First-principles data

We ran r2SCAN on InRbGeCl₆ in P1̄, triclinic and found that its ρ is 3.05 g/cc, its energy above the lowest-energy combination of other phases is 13 meV atom⁻¹ and its atomisation energy per atom is 3.09 eV atom⁻¹.

When Nb₂YO₆ in Pnma, orthorhombic is calculated with r2SCAN, the ρ is 5.60 g/cc, the energy above the lowest-energy combination of other phases is 44 meV atom⁻¹, the atomisation energy per atom is 6.98 eV atom⁻¹ and the electronic density of states at the Fermi level N(E_F) is 0.11 per eV per atom.

We ran r²SCAN+U on InGaTiO5 in P-1 and found that its ρ is 5.85 g/cc.

When CoPdGe in Pnma is calculated with PBEsol, the ρ is 10.14 g/cc, the energy above the lowest-energy combination of other phases is 48 meV atom⁻¹ and the electronic density of states at the Fermi level N(E_F) is 0.78 per eV per atom.

We ran r²SCAN+U on CdI2-type nickel(IV) oxide and found that its ρ is 4.89 g/cc.

When InCo₃ in P4/nmm, tetragonal is calculated with r2SCAN, the ρ is 8.34 g/cc, the energy above the lowest-energy combination of other phases is 35 meV atom⁻¹, the atomisation energy per atom is 4.11 eV atom⁻¹ and the electronic density of states at the Fermi level N(E_F) is 0.58 per eV per atom.

We ran r2SCAN on Co3Pd2Cu4H5 in I4/mmm and found that its ρ is 8.77 g/cc, its energy above the lowest-energy combination of other phases is 95 meV atom⁻¹, its atomisation energy per atom is 3.50 eV atom⁻¹ and its electronic density of states at the Fermi level N(E_F) is 0.22 per eV per atom.

When CsCeBO₆C in Cc, monoclinic is calculated with r²SCAN+rVV10, the ρ is 4.29 g/cc and the atomisation energy per atom is 6.15 eV atom⁻¹.

When WY₃N₅ in R3̄m, rhombohedral is calculated with r2SCAN, the ρ is 6.68 g/cc, the energy above the lowest-energy combination of other phases is 96 meV atom⁻¹ and the atomisation energy per atom is 6.37 eV atom⁻¹.

We ran r2SCAN on Ga₃LaO₆ in P2₁/c, monoclinic and found that its ρ is 6.51 g/cc, its energy above the lowest-energy combination of other phases is 65 meV atom⁻¹ and its atomisation energy per atom is 5.41 eV atom⁻¹.

We ran r²SCAN+rVV10 on MnLaAsTe in I4̄m2, tetragonal and found that its ρ is 6.03 g/cc, its energy above the lowest-energy combination of other phases is 25 meV atom⁻¹ and its atomisation energy per atom is 4.57 eV atom⁻¹.

We ran r²SCAN+U on Mo2TcO8 in C2/m and found that its ρ is 4.37 g/cc and its energy above the lowest-energy combination of other phases is 23 meV atom⁻¹.

When Pb3ZrO5 in Pca21 is calculated with r²SCAN+rVV10, the ρ is 8.54 g/cc, the energy above the lowest-energy combination of other phases is 33 meV atom⁻¹ and the atomisation energy per atom is 5.36 eV atom⁻¹.

We ran r2SCAN on SnAgF₆ in P1̄, triclinic and found that its ρ is 4.86 g/cc, its energy above the lowest-energy combination of other phases is -33 meV atom⁻¹ and its atomisation energy per atom is 3.60 eV atom⁻¹.

We ran r2SCAN on GaCuO₃ in Immm, orthorhombic and found that its ρ is 5.63 g/cc, its energy above the lowest-energy combination of other phases is 170 meV atom⁻¹, its atomisation energy per atom is 4.24 eV atom⁻¹ and its electronic density of states at the Fermi level N(E_F) is 0.09 per eV per atom.

When Ge₂S₃F₂ in C222₁, orthorhombic is calculated with r²SCAN+rVV10, the ρ is 3.27 g/cc, the energy above the lowest-energy combination of other phases is 13 meV atom⁻¹ and the atomisation energy per atom is 3.90 eV atom⁻¹.

When Li2BeF4 in Pnma is calculated with r²SCAN+rVV10, the ρ is 2.64 g/cc, the energy above the lowest-energy combination of other phases is -4 meV atom⁻¹ and the atomisation energy per atom is 4.88 eV atom⁻¹.

We ran r²SCAN+rVV10 on CoTiW2S6 in P63 and found that its ρ is 6.78 g/cc, its energy above the lowest-energy combination of other phases is 58 meV atom⁻¹, its atomisation energy per atom is 5.49 eV atom⁻¹ and its electronic density of states at the Fermi level N(E_F) is 0.08 per eV per atom.

We ran r2SCAN on BiCa₆O₈ in Fm3̄m, cubic and found that its ρ is 4.29 g/cc, its energy above the lowest-energy combination of other phases is 51 meV atom⁻¹, its atomisation energy per atom is 5.27 eV atom⁻¹ and its electronic density of states at the Fermi level N(E_F) is 0.21 per eV per atom.

We ran r²SCAN+rVV10 on Ga₂Hg₅S₈ in I4̄m2, tetragonal and found that its ρ is 6.50 g/cc, its energy above the lowest-energy combination of other phases is 40 meV atom⁻¹ and its atomisation energy per atom is 2.68 eV atom⁻¹.

We ran r2SCAN on Y₆O₁₀ in C2/m, monoclinic and found that its ρ is 5.43 g/cc and its atomisation energy per atom is 6.91 eV atom⁻¹.

When Mn₂ZnNa₉O₃F₉ in R3m, rhombohedral is calculated with r²SCAN+U, the ρ is 3.36 g/cc and the energy above the lowest-energy combination of other phases is 23 meV atom⁻¹.

When Bi2IrO7 in P-1 is calculated with r²SCAN+rVV10, the ρ is 9.48 g/cc, the energy above the lowest-energy combination of other phases is 95 meV atom⁻¹, the atomisation energy per atom is 4.19 eV atom⁻¹ and the electronic density of states at the Fermi level N(E_F) is 0.06 per eV per atom.

We ran r2SCAN on NiMnSc₆ in P2₁/m, monoclinic and found that its ρ is 3.75 g/cc, its energy above the lowest-energy combination of other phases is 57 meV atom⁻¹, its atomisation energy per atom is 4.10 eV atom⁻¹ and its electronic density of states at the Fermi level N(E_F) is 1.01 per eV per atom.